First-principles data

HSE06 gives F on O's site in amorphous In-Zn oxide (In:Zn = 2:1) (at an O site originally bonded to In at 2.05 Å, In at 2.11 Å, In at 2.13 Å) (remark: a learned potential made the glass; not checked against measurements; one site in one model; includes a lasting rearrangement of the glass) a Fermi level, counted upwards from the conduction band minimum, at which the ion takes two electrons and parts into a neutral O vacancy and a distant ion (charge +1) of 0.79 eV. DD-PBE0 predicts that a single F-for-O substitution in a low-density model of amorphous InGaZnO₄ at 4.75 g/cm³ (at an O site originally bonded to Ga at 1.83 Å, In at 2.10 Å, In at 2.21 Å) (remark: a learned potential made the glass; not checked against measurements; one site in one model) has a Fermi level, counted upwards from the conduction band minimum, at which the ion takes two electrons and parts into a neutral O vacancy and a distant ion (charge +1) of -0.37 eV. HISS gives F on O's site in amorphous Ga-Zn oxide (Ga:Zn = 1:1) (at an O site originally bonded to Ga at 1.85 Å, Ga at 1.86 Å, Ga at 1.87 Å) (remark: a learned potential made the glass; not checked against measurements; one site in one model) a Fermi level, counted upwards from the conduction band minimum, at which the ion takes two electrons and parts into a neutral O vacancy and a distant ion (charge +1) of -0.69 eV.